Task: estimate the DFT-r2SCAN result for Na3AgS2 (space group Ibam) (at 300 K).
Answer: lattice component of thermal conductivity (κl) 1.8 W m⁻¹ K⁻¹, isotopically pure lattice thermal conductivity 1.8 W m⁻¹ K⁻¹, lattice thermal conductivity including grain-boundary scattering (100 nm grains) 1.4 W m⁻¹ K⁻¹, thermal diffusivity of the lattice 1.1 mm²/s, CV/V 1.69 MJ/(m³ K) and heat-capacity-weighted mean anharmonic linewidth relative to frequency (%) 4.3

Q: What does r2SCAN+U give for Ba3CoTa2O9 (space group P-3m1) (at 300 K)?
A: The lattice component of thermal conductivity (κl) is 5.5 W m⁻¹ K⁻¹, the isotopically pure lattice thermal conductivity is 5.5 W m⁻¹ K⁻¹, the lattice thermal conductivity including grain-boundary scattering (100 nm grains) is 4.0 W m⁻¹ K⁻¹, the thermal diffusivity of the lattice is 2.2 mm²/s, the CV/V is 2.47 MJ/(m³ K) and the heat-capacity-weighted mean anharmonic linewidth relative to frequency (%) is 1.7.

Task: estimate the DFT-r2SCAN result for Rb2PdF4 (space group P4/mmm) (at 300 K).
Answer: κ_lat (a axis) 1.0 W m⁻¹ K⁻¹, lattice thermal conductivity along the b axis 1.0 W m⁻¹ K⁻¹ and lattice thermal conductivity κl in the c direction 1.1 W m⁻¹ K⁻¹

Q: What does r2SCAN+U give for CrMoO₃ (space group R3̄) (at 300 K)?
A: The κ_lat (a axis) is 32 W m⁻¹ K⁻¹, the lattice thermal conductivity along the b axis is 32 W m⁻¹ K⁻¹ and the lattice thermal conductivity κl in the c direction is 40 W m⁻¹ K⁻¹.

Q: What does r2SCAN+rVV10 give for BaGaAlTe4 (space group P4/nbm) (at 600 K)?
A: The κ_lat (a axis) is 0.76 W m⁻¹ K⁻¹, the lattice thermal conductivity along the b axis is 0.76 W m⁻¹ K⁻¹ and the lattice thermal conductivity κl in the c direction is 1.2 W m⁻¹ K⁻¹.

Q: What does r2SCAN+U give for double perovskite La₂NiTiO₆ (at 600 K)?
A: The κ_lat (a axis) is 2.5 W m⁻¹ K⁻¹, the lattice thermal conductivity along the b axis is 2.1 W m⁻¹ K⁻¹ and the lattice thermal conductivity κl in the c direction is 2.4 W m⁻¹ K⁻¹.

Task: estimate the r2SCAN+U result for MgVO₃ (space group Cmcm) (at 300 K).
Answer: lattice component of thermal conductivity (κl) 13 W m⁻¹ K⁻¹, isotopically pure lattice thermal conductivity 13 W m⁻¹ K⁻¹, lattice thermal conductivity including grain-boundary scattering (100 nm grains) 7.5 W m⁻¹ K⁻¹, thermal diffusivity of the lattice 5.9 mm²/s, CV/V 2.14 MJ/(m³ K) and heat-capacity-weighted mean anharmonic linewidth relative to frequency (%) 1.7

Task: estimate the r2SCAN+rVV10 result for rhombohedral YOCl (at 300 K).
Answer: κ_lat (a axis) 19 W m⁻¹ K⁻¹, lattice thermal conductivity along the b axis 19 W m⁻¹ K⁻¹ and lattice thermal conductivity κl in the c direction 1.7 W m⁻¹ K⁻¹

Q: What does DFT-r2SCAN give for BaCu(TeO₃)₂ (space group C2/c) (at 300 K)?
A: The lattice component of thermal conductivity (κl) is 1.8 W m⁻¹ K⁻¹, the isotopically pure lattice thermal conductivity is 1.8 W m⁻¹ K⁻¹, the lattice thermal conductivity including grain-boundary scattering (100 nm grains) is 1.5 W m⁻¹ K⁻¹, the thermal diffusivity of the lattice is 0.99 mm²/s, the CV/V is 1.86 MJ/(m³ K) and the heat-capacity-weighted mean anharmonic linewidth relative to frequency (%) is 2.9.

Q: What does DFT-r2SCAN give for SrSi(BO₃)₂ (space group R3̄) (at 600 K)?
A: The κ_lat (a axis) is 7.1 W m⁻¹ K⁻¹, the lattice thermal conductivity along the b axis is 7.1 W m⁻¹ K⁻¹ and the lattice thermal conductivity κl in the c direction is 3.1 W m⁻¹ K⁻¹.

Task: estimate the r2SCAN+rVV10 result for CdInAsS (space group R3m) (at 300 K).
Answer: κ_lat (a axis) 13 W m⁻¹ K⁻¹, lattice thermal conductivity along the b axis 13 W m⁻¹ K⁻¹ and lattice thermal conductivity κl in the c direction 13 W m⁻¹ K⁻¹

Task: estimate the DFT-r2SCAN result for InGaO2 (space group R-3m) (at 600 K) (remark: metallic, and in good metals electrons carry most of the heat; the lattice part leaves out scattering by electrons, so may be too high).
Answer: lattice component of thermal conductivity (κl) 8.2 W m⁻¹ K⁻¹, isotopically pure lattice thermal conductivity 8.2 W m⁻¹ K⁻¹, lattice thermal conductivity including grain-boundary scattering (100 nm grains) 6.0 W m⁻¹ K⁻¹, thermal diffusivity of the lattice 2.7 mm²/s, CV/V 3.09 MJ/(m³ K) and heat-capacity-weighted mean anharmonic linewidth relative to frequency (%) 4.0

Q: What does DFT-r2SCAN give for BaTa₂O₆ (space group Pbam) (at 600 K)?
A: The κ_lat (a axis) is 1.6 W m⁻¹ K⁻¹, the lattice thermal conductivity along the b axis is 1.5 W m⁻¹ K⁻¹ and the lattice thermal conductivity κl in the c direction is 4.9 W m⁻¹ K⁻¹.

Q: What does r2SCAN+U give for YMoO₃ (space group Pnma) (at 300 K)?
A: The lattice component of thermal conductivity (κl) is 1.9 W m⁻¹ K⁻¹, the isotopically pure lattice thermal conductivity is 2.0 W m⁻¹ K⁻¹, the lattice thermal conductivity including grain-boundary scattering (100 nm grains) is 1.8 W m⁻¹ K⁻¹, the thermal diffusivity of the lattice is 0.73 mm²/s, the CV/V is 2.66 MJ/(m³ K) and the heat-capacity-weighted mean anharmonic linewidth relative to frequency (%) is 6.8.

Task: estimate the r2SCAN+U result for Ba2V3O9 (space group P21) (at 300 K).
Answer: κ_lat (a axis) 0.69 W m⁻¹ K⁻¹, lattice thermal conductivity along the b axis 1.1 W m⁻¹ K⁻¹ and lattice thermal conductivity κl in the c direction 0.84 W m⁻¹ K⁻¹

Task: estimate the DFT-r2SCAN result for Tb₂SnS₅ (space group Pbam) (at 300 K).
Answer: lattice component of thermal conductivity (κl) 3.7 W m⁻¹ K⁻¹, isotopically pure lattice thermal conductivity 3.7 W m⁻¹ K⁻¹, lattice thermal conductivity including grain-boundary scattering (100 nm grains) 2.5 W m⁻¹ K⁻¹, thermal diffusivity of the lattice 2.0 mm²/s, CV/V 1.82 MJ/(m³ K) and heat-capacity-weighted mean anharmonic linewidth relative to frequency (%) 1.9